Computed values

DFT-HSE06 run on TbNi2Si2 (space group I4/mmm), Cu substituting for Si, 1 in 10 (remark: doubtful: it includes the strain energy of another functional's geometry) finished: substitution energy = -5.24 eV
DFT-HSE06 run on ordered CuIn₀.₇₅Al₀.₂₅Se₂ (space group P1), Zn_In (site 1 of 3), 1 in 6 finished: substitution energy = 0.59 eV